DFT results

## β-silicon carbide, hydrogen substituting for carbon (H_C), q = 0, 1 unpaired e⁻, off-site H, n_def = 1 × 10²⁰ cm⁻³
PBEsol (partly with r²SCAN force constants) + T-matrix and Boltzmann transport results
remark: the same calculation in r2SCAN missed its lab check; leaves out scattering by the defect's spin or reorientation; may not be converged in the phonon mesh; from a small supercell, whose images affect the defect strongly
lattice thermal conductivity at 200 K: 243 W/(m K)
lattice thermal conductivity at 400 K: 138 W/(m K)
lattice thermal conductivity at 600 K: 101 W/(m K)